DFT results

Formula, Space group, Case, Method, Remark, Result
ZnNi₄U, F-43m, "cobalt replacing nickel, substitution level 1/16", LDA, -, substitution energy 0.12 eV
Pt3Ge2Si2, C2/m, -, r2SCAN, -, shortest distance between two atoms 2.407 Å
SnNiCuAg, R-3m, "neutral vacant tin site (next to 6 Cu and 2 Ni), 32-atom supercell", LDA, -, density of states within about 0.4 eV of the Fermi level 0.421 states/eV per atom
B1 InP, -, "tin replacing phosphorus, substitution level 1/27", r2SCAN, doubtful, substitution energy 0.69 eV
InPt₂Sc, P4/mmm, "(110) face, film thickness 21.9 Å", SCAN+rVV10, doubtful: it includes the strain energy of another functional's geometry, surface energy 1.15 J/m²
Mg3Zn3Ga2, Cmcm, -, PBEsol, -, density of states within about 0.4 eV of the Fermi level 0.297 states/eV per atom
AlFeSc, Amm2, -, PBEsol+DMFT, -, largest lasting moment of a d shell in the paramagnet 1.309 μB; largest instantaneous moment of a d shell 2.160 μB
CoTaGe, P-43m, -, PBEsol, "doubtful: the average over energy may be far from the value at the Fermi level itself, and can even change the other way", density of states within about 0.4 eV of the Fermi level 0.595 states/eV per atom
TlCrVI6, P312, "(11-20) surface, 3.5 Å film", TASK, -, net moment 0.67 μB per atom
AuRa₂O₃, Immm, "(010) face, film thickness 8.9 Å", HSE06, -, theoretical band gap 2.60 eV
SnMoTe4, P-6m2, "neutral Sn interstitial, 24-atom cell, from the pure elements", rVV10, doubtful, defect formation energy 0.40 eV
AgInS2, Pmn21, -, BEEF-vdW, -, density of states within about 0.2 eV of the Fermi level 0.053 states/eV per atom
In₄Ir₄CaSr, Cmmm, -, LDA, -, density of states within about 0.4 eV of the Fermi level 0.488 states/eV per atom
NiPt₃La₄, Pmm2, "gold replacing nickel, substitution level 1/4", r2SCAN, "doubtful: the average over energy may be far from the value at the Fermi level itself, and can even change the other way", density of states within about 0.4 eV of the Fermi level 0.737 states/eV per atom
Al₂Cu₃Ag₂, R3m, -, BEEF-vdW, -, density of states within about 0.4 eV of the Fermi level 0.306 states/eV per atom
Mg4In3, Immm, -, r2SCAN, -, volume 22.6 Å³ per atom